First-principles data

formula, symmetry, system, theory, remark, result, observed
Fe2KCs2O4, Cc, -, r²SCAN, -, net magnetic moment μ 1.00 μ_B/atom, -
Co2ZrSi6, P-3m1, -, PET-OMat-S (machine-learned potential), -, G_VRH 61.05 GPa; polycrystalline Young's modulus (Hill) 159.4 GPa; elastic constant C11 207.7 GPa; elastic constant C12 115.1 GPa; elastic constant C13 83.86 GPa; elastic constant C33 250.8 GPa, -
Ta2O5, Cmmm, +1% strain applied along the [010] axis, PBE, -, longest Ta–neighbour distance in the first coordination sphere 2.251 angstrom; avg. transverse strain ε_T -0.283 %, -
AcN, P63mc, -, r²SCAN, -, min. optical phonon freq. at Γ (imag. as negative) 64.83 cm-1, -
ordered Ni2Si0.25Ge0.75, P-6m2, P = 8 GPa, PBE, -, calculated E_g 0.00 eV, -
RhRu, P2/m, -, LDA, -, mean atomic volume 13.2 Å³/atom, -
Al3P2As, C2221, -, PET-MAD-S 1.6 (machine-learned potential), -, mean atomic volume 21.3 Å³/atom, -
AlNiAgF6, P321, -, PBE+U, -, highest spin magnetic moment among all atomic sites 1.860 Bohr magnetons, -
PbSiGe2, P-4m2, P-4m2-ordered, PBE, -, density of states within about 0.4 eV of the Fermi energy 0.118 states/eV per atom, -
BiVO4, P2/m, -, MACE-MPA-0 (machine-learned potential), doubtful: it relaxed to a cell whose proportions differ from the given one's by over 8%, min. optical phonon freq. at Γ (imag. as negative) -54.65 cm-1, -
ordered MgS0.5Se0.5, P3m1, -, HSE06+D3(BJ), -, calculated E_g 3.84 eV, -
cubic SnK2Br6, -, "(001) in-plane biaxial strain of +1.6%, no out-of-plane cell relaxation", r²SCAN, -, calculated minimum direct band gap 1.656 eV, -
Ta6FePb2O18, Cm, -, r²SCAN, -, net magnetic moment μ 0.15 μ_B/atom, -
Al6NP5, C222, -, PBE, -, orientationally averaged effective hole mass (harmonic average) 0.691 m_0, -
KCl, Fm-3m, at 3 GPa, r2SCAN+D3(BJ), -, conduction-band effective mass 0.43 m_0, "KCl (Fm-3m) at ambient pressure: electron mass 0.92 m_e (polaron, cyclotron resonance)"
HgCuAgI4, P222, "(100) biaxial strain, ε = +2.4%", PBE, without LO-TO splitting, highest Γ-point phonon frequency 131 cm-1, -